1. CrPd<sub>4</sub>Au<sub>4</sub> [#139]: BEEF-vdW (remark: not the ground state) net spin moment 0.43 Bohr magnetons per atom
2. Hf<sub>2</sub>Mn<sub>3</sub>Ga [#194], (10-10) surface, slab thickness = 12.7 Å: HSEsol net spin moment 1.57 Bohr magnetons per atom
3. CoPt<sub>2</sub> [#189], (10-10) surface, slab thickness = 18.9 Å: GGA-PBEsol net spin moment 0.93 Bohr magnetons per atom
4. KOsOBr<sub>4</sub> [#12], 2D sheet, 2 monolayers: r2SCAN+rVV10 (remark: doubtful) net spin moment 0.03 Bohr magnetons per atom